Calculated properties

Within rVV10, ordered InSe0.5S0.5 in Pmn21 (remark: without LO-TO splitting) is found to have a highest zone-center phonon of 271 cm⁻¹. A neutral N interstitial in PtAu in P4/nmm (36-atom cell, Pt-rich) was studied in r2SCAN+rVV10 (remark: doubtful), where its formation energy equals 2.93 eV. Within r2SCAN+SOC, the neutral V_Pd defect (4-fold site) in SrPd2GaSi in P4/nmm (supercell size: 40 atoms) is found to have a density of states within about 0.4 eV of the Fermi level of 0.527 states/eV per atom. TaRu5 in P-62m was studied in r2SCAN, where its density of states within about 0.2 eV of the Fermi level equals 1.023 states/eV per atom. A (101) film of Sc3Ru2Pt (about 12 Å thick ({310} on the underlying cubic axes), with Fe for the outermost Ru) was studied in HSE06, where its density of states within about 0.2 eV of the Fermi level equals 0.345 states/eV per atom, its spin polarisation near the Fermi level equals 4.65 % and its largest spin moment on one atom equals 3.303 μB. Within HSEsol+SOC, the (010) facet of Hf2CoSn in P21/m (t_film = 3.6 Å) is found to have a density of states within about 0.2 eV of the Fermi level of 0.598 states/eV per atom. A (10-10) film of La2PdAl6 (about 10 Å thick (on the ordered crystal's own axes), with In for the outermost Al) was studied in optB88-vdW, where its work function equals 3.05 eV. Within r2SCAN+D3(BJ), the (100) facet of Mg2Rh3In in Cmmm (t_film = 11.0 Å) is found to have a surface energy of 2.10 J/m². Within LDA, the neutral V_Te defect in ordered HgS0.5Te0.5 in I-42d (supercell size: 32 atoms) is found to have a calculated widest gap near the Fermi level of 0.229 eV and a calculated gap between filled and empty levels of 0.229 eV. Within GAM, Zn2Al3GaSe8 in R-3m is found to have a volume of 22.9 Å³ per atom. The (100) facet of Bi3InSe6 in Cmc21 (t_film = 11.5 Å) was studied in PBEsol+D3(BJ), where its ionization energy equals 4.88 eV. The neutral V_Ti defect in a sheet of Ti2CF2 (relative to the pure elements, supercell of 45 atoms) was studied in PET-MAD-S 1.6 (machine-learned potential), where its formation energy equals 3.38 eV.